DFT results

Compound & Symmetry & Theory & Formation energy from the elements [eV/atom] \\
\hline
magnesium metastannate & I4/mcm, No. 140 & GGA-PBEsol & -1.83 \\
MgZnSe2 & Fd-3m, No. 227 & GGA-PBEsol & -0.81 \\